Computed values

| compound | space group | case | functional | remark | result |
|---|---|---|---|---|---|
| cubic InP | F-43m, no. 216 | Mg_In defect, -1 charge state, excluding phonon scattering by free carriers | PBEsol (partly with r2SCAN force constants) + T-matrix and Boltzmann transport | the same calculation in r2SCAN missed its lab check on dopants that give free carriers; the defect's scattering is probably a little low; the change in the bonds probably reaches beyond the atoms calculated | defect concentration at which κ_latt(300 K) is 10% below its defect-free value 7.5e+18 cm⁻³; defect concentration at which κ_latt(300 K) is 50% below its defect-free value 1.1e+20 cm⁻³ |
| the gas-phase dissociative electron attachment e⁻ + RuH(PF3) → Ru(PF3) + H⁻ | - | - | B2GP-PLYP-D3(BJ)//ωB97X-D3(BJ) | not checked against measurements | thermodynamic threshold (T = 0 K) 2.26 eV |
| brookite TiO2 with 4 Ce for Ti in 8 formula units | - | one quasi-random cell, stress-free | r2SCAN+rVV10 | this method missed its lab check; the rutile cell is partly reconstructed; the brookite cell is partly reconstructed; these methods wrongly put other TiO2 phases below rutile; the brookite cell's phonons weren't tested | relative phase energy E − E(rutile) -93.5 meV per formula unit |
| clean W(110) | - | reaction H2 → H* + H*, lateral cell area: 1.13 nm² | optB88-vdW//r2SCAN+rVV10 | r2SCAN+rVV10 missed its lab check on barriers; the adsorbed molecule has a nearly broken bond | barrier height measured from the adsorbed state 0.05 eV |
| surface reaction CHCOH_ads → CCOH_ads + H_ads on single-crystal Ru(10-15) | - | - | harmonic transition-state theory on r2SCAN+rVV10//rev-vdW-DF2 | the same calculation in rev-vdW-DF2 missed its lab check on barriers | log10 kf(200 °C) in s⁻¹ 12.0; log10 kf(300 °C) in s⁻¹ 12.2; log10 kf(400 °C) in s⁻¹ 12.4; log10 of the reverse rate constant in s⁻¹ at 300 °C, per site at unit coverages 6.6; log₁₀ of the surface reaction probability per collision from the gas phase at 300 °C 0.0 |
| polar orthorhombic (Pca21) ZrO2 with La on 6.25% of the cation sites and Ta on 6.25% of the cation sites | - | (001) film at -2% biaxial strain, one quasi-random Zr28La2Ta2O64 cell, single domain, axis 1 the long one and 3 along the polarization as counted from fluorite | DFT (LDA) | not checked against measurements | effective thin-film piezoelectric coefficient d33,f (substrate-clamped, along the surface normal) -4.12 pm/V |
| SiI2CH3 adsorbed on Si-terminated ZrSi2(021) (axes c < a < b) | - | - | r2SCAN+rVV10//rev-vdW-DF2 | the same calculation in rev-vdW-DF2 missed its lab check | formation energy referenced to gas-phase CH4, SiH4, HI and H2 -2.74 eV |
| M-phase (P21/c) ZrO2 (011) film with 8 layers of metal ions and vacuum on both sides | - | biaxial strain ε = -3%, bare surfaces | HSE06 on r2SCAN+rVV10 geometries | this method missed its lab check; the k-mesh can miss a band edge | IE from the bulk valence band edge (two-face mean) 8.25 eV |
| dried amorphous SiO2, with strained, exposed Si and 1.4 free OH per nm² | - | reaction B2H6 → B2H5* + H* (in which further bonds part too, opening one of the surface's Si-O bonds), 1.45 nm² cell | r2SCAN+rVV10 | one patch of a glass that a learned potential made; other bonds change too; the slab has a lower form | length of the B-O bond created by the reaction, measured in the product 1.38 Å; length of the H-Si bond created by the reaction, measured in the product 1.45 Å |
| uncovered TiN(100) compared with amorphous SiO2 having an OH density of 4.1 nm⁻² | - | initial uptake of dicarbonyl(methylcyclopentadienyl)(nitrosyl)molybdenum after the inhibitor butanethiol (100 Pa; a full layer wherever it stays), P_prec = 10 Pa | transition-state theory on rev-vdW-DF2//r2SCAN+rVV10 (no better than guessing on published processes) | this method missed its lab check on sticking probabilities; first steps on ideal surfaces, not a film's selectivity; one patch of a glass that a learned potential made; the slab has a lower form; this approach missed its lab check on selectivity; uptake on TiN(100) may be too low | base-10 logarithm of the TiN(100)-to-SiO2 uptake rate ratio at 150 °C -43.5; base-10 logarithm of the TiN(100)-to-SiO2 uptake rate ratio at 250 °C -35.7; base-10 logarithm of the TiN(100)-to-SiO2 uptake rate ratio at 350 °C -30.3 |
| zircon-type HfSiO4 | - | (Vac_O + Vac_O) complex, charge -3, spin 1/2, about C1 symmetry, nucleus: O with 1 Si at 1.62 Å and 2 Hf at 2.17 to 2.36 Å, 3.7 Å from the atom with the most spin | DD-PBE0 on HSE06 geometries | - | ¹⁷O Fermi contact term -13.5 MHz; anisotropic ¹⁷O hyperfine coupling constant b (A∥ = a + 2b) -1.68 MHz; ∫(ρ↑ − ρ↓) dV over the atom's Voronoi cell 0.030 electrons |
| CH3NH on Al/Ni-terminated NiAl(110) | - | - | rev-vdW-DF2 | this method missed its lab check | formation energy w.r.t. CH4(g) + NH3(g) + H2(g) 0.49 eV |
| GaAs | F-43m | Si on As's site at the Ga core of the 30° Shockley partial, Burgers vector 1/6⟨112⟩, line along ⟨110⟩, glide plane (111), core structure: glide set, with its core atoms paired along the line, one defect per 16.0 Å of line | DFT-r2SCAN | this method missed its lab check in Si; includes the potential of a charged line, which depends on the cell | binding energy to the dislocation (positive = attractive) at a Fermi level 0.18 eV above the VBM 0.54 eV; binding energy to the dislocation (positive = attractive) at a Fermi level 0.88 eV above the VBM 0.01 eV |
| non-crystalline In–Ga–Zn oxide with [In]:[Ga]:[Zn] = 2:2:1 | - | O atom (bonded to 2 In and 1 Ga; 3.21 Å from the defect) at interstitial H (charge -1; as H on metal; nearest metals In at 1.7 Å, In at 3.1 Å, In at 3.2 Å, Ga at 3.4 Å and Ga at 3.5 Å) | HSE06 on r2SCAN geometries | such values missed their lab check; a learned potential made the glass; usually not the lowest form at this charge; includes a lasting rearrangement of the glass | ¹⁷O quadrupole coupling constant (C_Q) 5.36 MHz |
| non-crystalline In–Ga–Zn oxide with [In]:[Ga]:[Zn] = 1:1:4 | - | O atom (bonded to 1 In, 1 Ga and 2 Zn; 3.19 Å from the defect) at an O vacancy (charge +2; the missing O was bonded to 2 Ga and 1 Zn; nearest metals Zn at 2.6 Å, Ga at 3.0 Å, Zn at 3.1 Å, Ga at 3.1 Å and In at 3.1 Å) | HSE06 on r2SCAN geometries | such values missed their lab check; a learned potential made the glass; includes a lasting rearrangement of the glass | ¹⁷O quadrupole coupling constant (C_Q) 1.35 MHz |
| non-crystalline In–Ga–Zn oxide with [In]:[Ga]:[Zn] = 10:1:1 | - | O atom (bonded to 1 In, 1 Ga and 1 Zn at 1.86 to 2.07 Å), pristine, quenched model 4 | LAK on r2SCAN geometries | such values missed their lab check; a learned potential made the glass | ¹⁷O quadrupole coupling constant (C_Q) 5.23 MHz |